## fluorinated α-Al2O3(0001), with 10.2 F per nm², reaction Al(CH3)2* + F* → Al vacancy + AlF(CH3)2(g) at a top Al atom (originally bonded to 3 F and 3 O), in a rebuilt form of the surface, 1.37 nm² cell
ωB97M-V//r2SCAN+rVV10 results
remark: not checked against measurements; a state may be metastable; the starting site has a lower form; the surface has many rebuilt forms, and lower ones may exist
energy change on desorption of the etch product: 3.29 eV

## HfO₂(1̄11) (monoclinic, chlorinated surface, 9.2 Cl/nm²), reaction Hf(py)2* + 4 Cl* → Hf vacancy + HfCl4(py)2(g) (py = pyridine) at a top Hf atom (originally bonded to 4 O and 3 Cl), 1.31 nm² cell
rev-vdW-DF2//r2SCAN+rVV10 results
remark: not checked against measurements; a state may be metastable; crowded by its periodic images; includes the strain of a crowded layer; may include a rearrangement of the surface
energy change on desorption of the etch product: 1.55 eV

## LaF₃ (0001), reaction La(HCOO)* + 2 F* → La vacancy + LaF2(HCOO)(g) at a top La atom (originally bonded to 9 F), 1.33 nm² cell
rev-vdW-DF2//r2SCAN+rVV10 results
remark: not checked against measurements
energy change on desorption of the etch product: 5.14 eV

## β-ZrF4(-111), reaction Zr(HCOO)2* + 2 F* → Zr vacancy + ZrF2(HCOO)2(g) at a top Zr atom (originally bonded to 6 F), 1.80 nm² cell
ωB97M-V//r2SCAN+rVV10 results
remark: not checked against measurements
energy change on desorption of the etch product: 3.00 eV

## sixfold-coordinated site on ScF₃(100), reaction ScCl* + 2 F* → Sc vacancy + ScF2Cl(g) at a top Sc atom (originally bonded to 6 F), 1.62 nm² cell
r2SCAN+rVV10 results
remark: not checked against measurements; includes a rearrangement of the surface; the vacancy's form may be peculiar to r2SCAN+rVV10
energy change on desorption of the etch product: 4.63 eV

## HfF₄ (100), reaction Hf(HCOO)3* + F* → Hf vacancy + HfF(HCOO)3(g) at a top Hf atom (originally bonded to 6 F), 1.52 nm² cell
HSE06-D3(BJ)//r2SCAN+rVV10 results
remark: not checked against measurements
energy change on desorption of the etch product: 4.82 eV

## surface-fluorinated β-Ga₂O₃(010), 11.6 F nm⁻², reaction GaH2* + F* → Ga vacancy + GaH2F(g) at a top Ga atom (originally bonded to 3 F and 2 O), 1.37 nm² cell
r2SCAN+rVV10 results
remark: not checked against measurements; a state may be metastable; the surface is metastable, as it has a lower form
energy change on desorption of the etch product: 3.53 eV

## NiCl2(10-14), reaction Ni(dmae)* + Cl* → Ni vacancy + NiCl(dmae)(g) (dmae = 2-dimethylaminoethoxide) at a top Ni atom (originally bonded to 5 Cl), 1.44 nm² cell
HSE06-D3(BJ)//r2SCAN+rVV10 results
remark: not checked against measurements
energy change on desorption of the etch product: 3.59 eV

## amorphous AlF3, reaction Al(C2H5)2* + F* → Al vacancy + AlF(C2H5)2(g) at a top Al atom (originally bonded to 5 F), 1.39 nm² cell
r2SCAN+rVV10 results
remark: not checked against measurements; a state may be metastable; one site of one small amorphous model
energy change on desorption of the etch product: 3.19 eV

## exposed (100) plane of delta-phase ZnCl₂, reaction Zn(C2H5)2* → Zn vacancy + Zn(C2H5)2(g) at a top Zn atom (originally bonded to 4 Cl), 1.82 nm² cell
HSE06-D3(BJ)//r2SCAN+rVV10 results
remark: not checked against measurements; a state may be metastable
energy change on desorption of the etch product: 1.52 eV

## (101̄4) CoCl₂ with one additional CoCl₂ unit, reaction Co(py)* + 2 Cl* → CoCl2(py)(g) (py = pyridine) at the added Co atom (originally bonded to 4 Cl), 1.49 nm² cell
rev-vdW-DF2//r2SCAN+rVV10 results
remark: not checked against measurements
energy change on desorption of the etch product: 1.87 eV

## LaCl3(10-10), reaction La(CH3)2* + Cl* → La vacancy + LaCl(CH3)2(g) at a top La atom (originally bonded to 8 Cl), 1.96 nm² cell
r2SCAN+rVV10 results
remark: not checked against measurements
energy change on desorption of the etch product: 4.51 eV

## a-AlOF, reaction Al(NH3)2* + 3 F* → Al vacancy + AlF3(NH3)2(g) at a top Al atom (originally bonded to 4 F and 2 O), in a rebuilt form of the surface, 1.39 nm² cell
HSE06-D3(BJ)//r2SCAN+rVV10 results
remark: not checked against measurements; a state may be metastable; one site of one small amorphous model
energy change on desorption of the etch product: 4.13 eV

## SnF₄ (001), reaction Sn(py)* + 4 F* → Sn vacancy + SnF4(py)(g) (py = pyridine) at a top Sn atom (originally bonded to 6 F), 1.65 nm² cell
RPBE//r2SCAN+rVV10 results
remark: not checked against measurements
energy change on desorption of the etch product: 1.87 eV

## fluorinated hexagonal wurtzite (P6_3mc) ZnO(101̄0) with 11.9 F/nm², reaction Zn(HCOO)2* → Zn vacancy + Zn(HCOO)2(g) at a top Zn atom (originally bonded to 4 F and 1 O), 1.34 nm² cell
rev-vdW-DF2//r2SCAN+rVV10 results
remark: not checked against measurements; the surface is metastable, as it has a lower form
energy change on desorption of the etch product: 2.41 eV

## HfF4(100), reaction Hf(acac)* + 3 F* → Hf vacancy + HfF3(acac)(g) at a top Hf atom (originally bonded to 6 F), 1.52 nm² cell
HSE06-D3(BJ)//r2SCAN+rVV10 results
remark: not checked against measurements
energy change on desorption of the etch product: 4.16 eV

## GaF₃(011̄2) surface at its five-coordinated site, reaction Ga(hfac)2* + F* → Ga vacancy + GaF(hfac)2(g) at a top Ga atom (originally bonded to 5 F), 2.01 nm² cell
ωB97M-V//r2SCAN+rVV10 results
remark: not checked against measurements; a state may be metastable
energy change on desorption of the etch product: 3.97 eV

## CuCl2(001), reaction Cu(NMe3)2* + 2 Cl* → Cu vacancy + CuCl2(NMe3)2(g) at a top Cu atom (originally bonded to 4 Cl), 1.67 nm² cell
HSE06-D3(BJ)//r2SCAN+rVV10 results
remark: not checked against measurements; a lower magnetic state may exist; a state may be metastable; its electronic state is in doubt
energy change on desorption of the etch product: 1.66 eV

## MgCl₂ (101̄4), reaction Mg(acac)2* → Mg vacancy + Mg(acac)2(g) at a top Mg atom (originally bonded to 5 Cl), 1.56 nm² cell
HSE06-D3(BJ)//r2SCAN+rVV10 results
remark: not checked against measurements
energy change on desorption of the etch product: 2.63 eV